Sc₂Rh₄Ga₃ (C2/m, monoclinic) by r2SCAN meta-GGA => reflectance (450 nm) 44 %, reflectance (550 nm) 48 %, reflectance (633 nm) 53 %, reflectance (650 nm) 54 %
Rh₂PdGa₂ (P4/mbm, tetragonal) by r2SCAN meta-GGA => plasma frequency 4.67 eV, rms Fermi velocity 5.58 ×10⁵ m/s, resistivity times mean free path 13.2 ×10⁻¹⁶ Ω m², lowest plasma frequency 4.30 eV, highest plasma frequency 5.31 eV, resistivity times mean free path along best axis 10.1 ×10⁻¹⁶ Ω m²
Sr₄MgTi₃O₁₂ (Im3̄m, cubic) by HSE06 hybrid DFT => calculated gap of one spin 4.60 eV
CsRbNbCl₆ (P3̄1c, trigonal) by HSE06 hybrid DFT => calculated least direct gap 1.63 eV
La₅PtAg₄ (P4/mmm, tetragonal) by r2SCAN meta-GGA => width of hyperbolic range 0.00 eV, mean interband ε2 from 800 to 2500 nm 23
Rb₂Ni₂PtS₄ (Fmmm, orthorhombic) by HSE06 hybrid DFT => calculated least direct gap 2.37 eV, calculated band gap with spin-orbit coupling 2.19 eV, calculated least direct gap with spin-orbit coupling 2.31 eV
BaAg2Al2 (P4/nmm) by r2SCAN meta-GGA => mean Bader basin volume (Ba) 26.8 Å³, mean Bader basin volume (Ag) 29.0 Å³, mean Bader basin volume (Al) 17.0 Å³
Cs₂LiVSe₄ (Fddd, orthorhombic) by r²SCAN+rVV10 => energy above hull 0.0 meV/atom, cohesive energy 3.63 eV/atom, density 4.07 g/cm³
Ce₂W₃O₁₂ (C2/c, monoclinic) by HSE06 hybrid DFT => sizes of the largest moments within atomic spheres (Ce) 0.94 μB
Li4CuH5 (R-3m) by r²SCAN shifted to the HSE06 gap => refractive index at long wavelengths 2.48, electronic permittivity 6.13, refractive index at 589 nm 3.30, birefringence at long wavelengths 0.218, birefringence at 589 nm 0.539, onset of direct absorption at 1 per μm 2.00 eV
CaRuAl₄Si₂ (P4/mmm, tetragonal) by r2SCAN meta-GGA => field gradient Vzz (Si) 1.46 ×10²¹ V/m², field gradient's asymmetry (Si) 0.00
ScZrPd (P4mm, tetragonal) by r2SCAN meta-GGA => log moment slope with log volume 0.87, hydrostatic bulk modulus 100 GPa
Ir₂ZnGa₂ (P4/mbm, tetragonal) by r2SCAN meta-GGA => field gradient Vzz (Zn) 11.4 ×10²¹ V/m², field gradient's asymmetry (Zn) 0.00, quadrupole coupling size (Zn) 33.7 MHz, highest NQR line (Zn) 10.1 MHz, field gradient Vzz (Ga) -6.33 ×10²¹ V/m², field gradient's asymmetry (Ga) 0.60
Sr2Ir3AuGe4 (P-4m2) by r2SCAN meta-GGA => plasma frequency 3.86 eV, rms Fermi velocity 4.37 ×10⁵ m/s, resistivity times mean free path 15.5 ×10⁻¹⁶ Ω m², lowest plasma frequency 2.44 eV, highest plasma frequency 4.40 eV, resistivity times mean free path along best axis 12.3 ×10⁻¹⁶ Ω m²
Ac(CN₂)Cl (P2₁/m, monoclinic) by HSE06 hybrid DFT => calculated least direct gap 5.41 eV, calculated band gap with spin-orbit coupling 5.04 eV, calculated least direct gap with spin-orbit coupling 5.42 eV
Sc₄Au₃Ge (R3̄m, rhombohedral) by r2SCAN meta-GGA => volume 19.3 Å³/atom